Calculated properties

## Mg2AgGaS4 in I-42m, (100) surface, 14.2 Å film
HSE06 results
E<sub>vac</sub> − E<sub>CBM</sub>: 4.5 eV